Computed values

| crystal | case | functional | remark | result |
|---|---|---|---|---|
| gaseous Bi(OH)3 | name: trihydroxobismuth | ωB97M-V//ωB97X-D3(BJ) | not checked against measurements | vertical ionization energy 10.55 eV; adiabatic ionization energy 9.96 eV; adiabatic electron affinity 0.62 eV; anion vertical detachment energy 2.31 eV |
| gaseous Ge(NHMe)4 | name: tetrakis(methylamino)germane | B2GP-PLYP-D3(BJ)//ωB97X-D3(BJ) | not checked against measurements | vertical ionization energy 8.12 eV; adiabatic ionization energy 7.69 eV |
| gaseous Rh(NH3) | name: amminerhodium | PBE0-D3(BJ)//ωB97X-D3(BJ) | not checked against measurements | vertical ionization energy 5.95 eV; adiabatic ionization energy 5.97 eV |
| gaseous Sb(SiMe3)2 | name: bis(trimethylsilyl)antimony | CCSD(T)//ωB97X-D3(BJ) | not checked against measurements | vertical ionization energy 7.46 eV; vertical electron affinity 1.64 eV; adiabatic electron affinity 1.83 eV; anion vertical detachment energy 2.01 eV |
| gaseous SbI3 | name: antimony triiodide | ωB97M-V//ωB97X-D3(BJ) | not checked against measurements | vertical ionization energy 9.01 eV; adiabatic ionization energy (the cation is rearranged) 8.96 eV; adiabatic electron affinity 2.26 eV |
| gaseous TiCl3I | name: trichloroiodotitanium | B2GP-PLYP-D3(BJ)//ωB97X-D3(BJ) | - | vertical ionization energy 10.05 eV |
| gaseous TaFCl | name: chlorofluorotantalum | B2GP-PLYP-D3(BJ)//ωB97X-D3(BJ) | not checked against measurements; a ground state's spin is unsure | vertical ionization energy 8.22 eV; adiabatic ionization energy 7.87 eV; vertical electron affinity 1.45 eV; adiabatic electron affinity 1.47 eV; anion vertical detachment energy 1.53 eV |
| gaseous SnH(OH)3 | name: hydridotrihydroxotin | PBE0-D3(BJ)//ωB97X-D3(BJ) | not checked against measurements | vertical ionization energy 10.85 eV; adiabatic ionization energy 10.15 eV; adiabatic electron affinity 0.63 eV; anion vertical detachment energy 2.11 eV |
| gaseous BMe2(NSi2H6) | name: (disilylamino)dimethylborane | ωB97M-V//ωB97X-D3(BJ) | - | vertical ionization energy 10.00 eV |
| gaseous Nb(NH2)2 | name: diamidoniobium | B2GP-PLYP-D3(BJ)//ωB97X-D3(BJ) | not checked against measurements | vertical ionization energy 6.74 eV; adiabatic ionization energy 6.28 eV |
| gaseous W(CO)2 | name: dicarbonyltungsten | ωB97M-V//ωB97X-D3(BJ) | not checked against measurements | vertical ionization energy 7.41 eV |
| gaseous COBr2 | name: carbonyl bromide | B2GP-PLYP-D3(BJ)//ωB97X-D3(BJ) | - | vertical ionization energy 10.91 eV |
| gaseous SnFBr3 | name: tribromofluorotin | r2SCAN-D4//ωB97X-D3(BJ) | not checked against measurements | vertical ionization energy 10.54 eV; adiabatic ionization energy 10.43 eV; vertical electron affinity 1.59 eV; adiabatic electron affinity 2.77 eV; anion vertical detachment energy 3.49 eV |
| gaseous YBr3 | name: yttrium tribromide | CCSD(T)//ωB97X-D3(BJ) | not checked against measurements | vertical ionization energy 10.74 eV; adiabatic ionization energy 10.00 eV; vertical electron affinity 1.55 eV; adiabatic electron affinity 1.70 eV; anion vertical detachment energy 1.78 eV |
| gaseous IrF3(NH2) | name: amidotrifluoroiridium | CCSD(T)//ωB97X-D3(BJ) | not checked against measurements | vertical ionization energy 10.40 eV; vertical electron affinity 3.11 eV; adiabatic electron affinity 3.43 eV; anion vertical detachment energy 3.70 eV |
| gaseous CF3CH=CHCF3 | name: (E)-1,1,1,4,4,4-hexafluoro-2-butene | CCSD(T)//ωB97X-D3(BJ) | - | vertical ionization energy 12.20 eV; adiabatic ionization energy 11.68 eV; adiabatic electron affinity 0.34 eV |
| gaseous AlHFCl | name: chlorofluorohydridoaluminium | B2GP-PLYP-D3(BJ)//ωB97X-D3(BJ) | - | vertical ionization energy 12.24 eV; adiabatic ionization energy 11.41 eV |
| gaseous BFBr | name: bromofluoroboron | CCSD(T)//ωB97X-D3(BJ) | not checked against measurements | vertical ionization energy 9.17 eV; vertical electron affinity 0.93 eV; adiabatic electron affinity 1.72 eV; anion vertical detachment energy 3.10 eV |
| gaseous Sn(iPr)(NMe2)2 | name: bis(dimethylamido)(isopropyl)tin | r2SCAN-D4//ωB97X-D3(BJ) | not checked against measurements | vertical ionization energy 6.28 eV; adiabatic ionization energy 6.10 eV; vertical electron affinity 1.14 eV; adiabatic electron affinity 1.85 eV; anion vertical detachment energy 2.06 eV |
| gaseous Hf(NH2)2(NMe2)2 | name: diamidobis(dimethylamido)hafnium | B2GP-PLYP-D3(BJ)//ωB97X-D3(BJ) | not checked against measurements | vertical ionization energy 7.82 eV; adiabatic ionization energy 7.05 eV |
| gaseous IrHF | name: fluorohydridoiridium | B2GP-PLYP-D3(BJ)//ωB97X-D3(BJ) | not checked against measurements; a ground state's spin is unsure | vertical ionization energy 9.57 eV; adiabatic ionization energy 9.42 eV; adiabatic electron affinity 2.63 eV |
| gaseous InFI | name: fluoroiodoindium | PBE0-D3(BJ)//ωB97X-D3(BJ) | not checked against measurements | vertical ionization energy 8.85 eV; adiabatic ionization energy 8.06 eV; adiabatic electron affinity 3.14 eV |
| gaseous BBr3(OMe2) | name: tribromo(dimethyl ether)boron | PBE0-D3(BJ)//ωB97X-D3(BJ) | not checked against measurements | vertical ionization energy 9.12 eV; adiabatic ionization energy 8.86 eV; adiabatic electron affinity (the anion is in loosely held pieces) 2.03 eV; anion vertical detachment energy (the anion is in loosely held pieces) 4.80 eV |
| gaseous CuCp2 | name: bis(cyclopentadienyl)copper | r2SCAN-D4//ωB97X-D3(BJ) | not checked against measurements | vertical ionization energy 6.74 eV; adiabatic ionization energy (the cation is rearranged) 6.63 eV; vertical electron affinity 1.28 eV; anion vertical detachment energy (the anion is rearranged) 2.09 eV |
| gaseous RhH(PF3)3 | name: hydridotris(trifluorophosphine)rhodium | r2SCAN-D4//ωB97X-D3(BJ) | not checked against measurements | vertical ionization energy 8.78 eV; adiabatic ionization energy 8.36 eV; vertical electron affinity 1.11 eV; adiabatic electron affinity 2.12 eV; anion vertical detachment energy 3.08 eV |
| gaseous Sn(iPr)(NMe2) | name: (dimethylamido)(isopropyl)tin | PBE0-D3(BJ)//ωB97X-D3(BJ) | not checked against measurements | vertical ionization energy 7.46 eV; adiabatic ionization energy 7.07 eV; vertical electron affinity 0.35 eV; adiabatic electron affinity 0.60 eV; anion vertical detachment energy 0.85 eV |
| gaseous GaClI | name: chloroiodogallium | ωB97M-V//ωB97X-D3(BJ) | not checked against measurements | vertical ionization energy 8.70 eV; adiabatic ionization energy 7.74 eV; adiabatic electron affinity 3.17 eV |
| gaseous In(OAc) | name: (acetato)indium | r2SCAN-D4//ωB97X-D3(BJ) | not checked against measurements | vertical ionization energy 8.71 eV; adiabatic ionization energy 8.59 eV; vertical electron affinity 0.30 eV; adiabatic electron affinity 0.34 eV; anion vertical detachment energy 0.52 eV |
| gaseous MoCl2 | name: molybdenum dichloride | CCSD(T)//ωB97X-D3(BJ) | not checked against measurements | vertical ionization energy 8.78 eV; adiabatic ionization energy 8.62 eV; vertical electron affinity 1.73 eV; adiabatic electron affinity 2.45 eV; anion vertical detachment energy 2.76 eV |
| gaseous ZnMe(NC4H8) | name: methyl(pyrrolidino)zinc | r2SCAN-D4//ωB97X-D3(BJ) | not checked against measurements | vertical ionization energy 7.25 eV; adiabatic ionization energy 6.85 eV |
| gaseous AlCl3 | name: aluminium trichloride | CCSD(T)//ωB97X-D3(BJ) | - | vertical ionization energy 12.07 eV; adiabatic ionization energy 11.54 eV |
| gaseous MoS | name: molybdenum monosulfide | ωB97M-V//ωB97X-D3(BJ) | not checked against measurements; spin-contaminated | vertical ionization energy 7.39 eV |